Calculated properties

Ta3Au (P4/mmm) by r2SCAN meta-GGA → elastic constant C13 171.1 GPa, elastic constant C33 256.6 GPa, elastic constant C44 71.59 GPa, νH 0.366, polycrystalline longitudinal sound velocity 4.091 km/s, polycrystalline transverse sound velocity 1.878 km/s
trigonal VMoTi2N4 (P3m1, no. 156) by GGA-PBEsol → elastic constant C13 166.8 GPa, elastic constant C33 744.8 GPa, elastic constant C44 202.8 GPa, largest atomic spin magnetic moment 0.330 Bohr magnetons, νH 0.233, polycrystalline longitudinal sound velocity 9.454 km/s
hexagonal ZrLiNO (P-6m2, no. 187) by GGA-PBEsol → elastic constant C13 63.97 GPa, elastic constant C33 470.1 GPa, elastic constant C44 95.04 GPa, νH 0.330
tetragonal Al3GaP2Sb2 (P-4m2, no. 115) by GGA-PBEsol → elastic constant C13 51.08 GPa, elastic constant C33 94.16 GPa, elastic constant C44 45.35 GPa, νH 0.273, theoretical Vickers hardness (Hv, empirical model) 5.461 GPa, polycrystalline longitudinal sound velocity 5.458 km/s
rhombohedral Sc2MgO (R3m, no. 160) by GGA-PBEsol → elastic constant C13 36.28 GPa, elastic constant C33 154.9 GPa, elastic constant C44 11.00 GPa, νH 0.375, polycrystalline longitudinal sound velocity 5.878 km/s, polycrystalline transverse sound velocity 2.630 km/s
tetragonal W3Hf (P4/mmm, no. 123) by GGA-PBEsol → elastic constant C13 198.2 GPa, elastic constant C33 370.0 GPa, elastic constant C44 76.07 GPa, unscreened plasma energy averaged over polarisation directions 7.633 eV, basal-plane Drude plasma energy ħω_p 7.728 eV, c-axis unscreened plasma energy 7.439 eV
MgB2GeO6 (R-3) by GGA-PBEsol → elastic constant C13 69.81 GPa, elastic constant C33 216.6 GPa, elastic constant C44 69.45 GPa, νH 0.242, polycrystalline longitudinal sound velocity 8.422 km/s, polycrystalline transverse sound velocity 4.910 km/s
Ga5SbAs4 (I-4) by DFT-LDA → elastic constant C13 49.17 GPa, elastic constant C33 109.9 GPa, elastic constant C44 54.55 GPa, νH 0.242, theoretical Vickers hardness (Hv, empirical model) 6.507 GPa, polycrystalline longitudinal sound velocity 4.800 km/s